Computed values

1. CoSr2TeO6 in P2_1/c: HSE06, on the structure from r2SCAN+U, of the electrons alone, at long wavelengths birefringence 0.007, refractive index 1.945
2. α-AlLiSi2O6: HSE06, of the electrons alone, at long wavelengths birefringence 0.016, refractive index 1.647; vs experiment: size of the birefringence = 0.015 (spodumene, hiddenite gem variety), refractive index = 1.67 (spodumene, at 589 nm, single value)
3. Nb4Na3O12 in P1: HSE06, on the structure from r2SCAN, of the electrons alone, at long wavelengths birefringence 0.265, refractive index 2.188
4. monoclinic MoGd2O6: HSE06, on the structure from r2SCAN, of the electrons alone, at long wavelengths birefringence 0.072, refractive index 2.052
5. MgNd2O4 in Pnma: r2SCAN, of the electrons alone, at long wavelengths birefringence 0.117, refractive index 2.038
6. MgCd2Se2S in Cmc21: r2SCAN, of the electrons alone, at long wavelengths birefringence 0.018, refractive index 2.293
7. perovskite MnVO3 in Pnma: HSE06, on the structure from r2SCAN+U, of the electrons alone, at long wavelengths birefringence 0.241, refractive index 2.587
8. Cu3ScSe3 in R-3: r2SCAN, of the electrons alone, at long wavelengths birefringence 0.340, refractive index 3.459
9. PbSb2O6-type strontium metaantimonate in P-31m: r2SCANh, of the electrons alone, at long wavelengths birefringence 0.157, refractive index 1.768
10. wolframite-type manganese molybdate: HSE06, on the structure from r2SCAN+U, of the electrons alone, at long wavelengths birefringence 0.223, refractive index 2.351; vs experiment: MnMoO4 (C2/m): refractive index = 2.11 (mean index, strongly birefringent)
11. Nb4CuLi3O12 in P1: r2SCAN, of the electrons alone, at long wavelengths birefringence 0.153, refractive index 2.411
12. ScSbS3 in P2_1/m: r2SCAN, of the electrons alone, at long wavelengths birefringence 0.728, refractive index 2.856
13. Ti3GeO8 in Cmmm: r2SCAN, of the electrons alone, at long wavelengths birefringence 0.223, refractive index 2.499
14. SnTiO4 in Cmmm: r2SCAN, of the electrons alone, at long wavelengths birefringence 0.291, refractive index 2.289
15. SmInS3 in Pmc21: r2SCAN, of the electrons alone, at long wavelengths birefringence 0.103, refractive index 2.677
16. aluminum arsenite in Pnma: PBE0, of the electrons alone, at long wavelengths birefringence 0.137, refractive index 2.104
17. GaLuO3 in P6_3cm: r2SCAN, of the electrons alone, at long wavelengths birefringence 0.005, refractive index 1.991
18. anti-Ruddlesden–Popper Ca4As2O: r2SCANh, of the electrons alone, at long wavelengths birefringence 0.077, refractive index 2.564
19. Ta2Bi24O41 in P222: r2SCAN, of the electrons alone, at long wavelengths birefringence 0.049, refractive index 2.351
20. chalcopyrite zinc silicon phosphide: r2SCANh, of the electrons alone, at long wavelengths birefringence 0.008, refractive index 2.989; vs experiment: size of the birefringence = 0.0065 (at 2066 nm, 77 K), refractive index = 3.31 (at 600 nm, in the basal plane, 300 K)
21. Zn2GeSiP4 in I-4: r2SCANh, of the electrons alone, at long wavelengths birefringence 0.021, refractive index 3.058
22. LiSr2InB4O10 in P21/c: r2SCANh, of the electrons alone, at long wavelengths birefringence 0.089, refractive index 1.688
23. Y2MoO6 in C2/c: r2SCAN+U, of the electrons alone, at long wavelengths birefringence 0.079, refractive index 2.099
24. Na2Zr(OH)6 in R3: r2SCAN, of the electrons alone, at long wavelengths birefringence 0.037, refractive index 1.644
25. dysprosium titanate in Fd-3m: r2SCAN0, of the electrons alone, at long wavelengths birefringence 0.000, refractive index 2.161
26. YVO4 in I41/amd: r2SCAN, of the electrons alone, at long wavelengths birefringence 0.189, refractive index 1.991; vs experiment: size of the birefringence = 0.23 (tetragonal, single crystal, at 589 nm), refractive index = 1.97 (at 800 nm)
27. AgNbO3 in Pm-3m: r2SCAN, of the electrons alone, at long wavelengths birefringence 0.000, refractive index 2.598
28. Ba3HfNb4O15 in P4bm: r2SCANh, of the electrons alone, at long wavelengths birefringence 0.048, refractive index 2.156
29. KLuO2 in R-3m: r2SCANh, of the electrons alone, at long wavelengths birefringence 0.129, refractive index 1.815
30. Hg3GeI2 in Cmce: r2SCAN, of the electrons alone, at long wavelengths birefringence 0.255, refractive index 2.682
31. VNbO4 in P2_1/c: HSE06, on the structure from r2SCAN+U, of the electrons alone, at long wavelengths birefringence 0.069, refractive index 2.437
32. berthierite (FeSb2S4) in Pnma: HSE06, on the structure from r2SCAN, of the electrons alone, at long wavelengths birefringence 0.570, refractive index 3.095